First-principles data

r2SCAN run on MoVN2 (P6_3/mmc, no. 194) finished: volume per atom = 10 Å³ per atom